Computed values

Formula	Symmetry	Method	Result
Ba2SnGe2	Cmmm	DFT (r2SCAN)	ε″ (interband, 3 eV) 11; ε″ (interband, 5 eV) 6.3
AgAu3Si	Amm2	DFT (r2SCAN)	ε″ (interband, 3 eV) 8.2; ε″ (interband, 5 eV) 5.4
DyHg	Pm-3m	DFT (r2SCAN)	ε″ (interband, 0.5 eV) 21; ε″ (interband, 0.75 eV) 14; ε″ (interband, 1 eV) 15; ε″ (interband, 1.25 eV) 19; ε″ (interband, 1.5 eV) 20; ε″ (interband, 2 eV) 16
Sr4Pd3In	Pmm2	DFT (r2SCAN)	ε″ (interband, 3 eV) 7.6; ε″ (interband, 5 eV) 2.6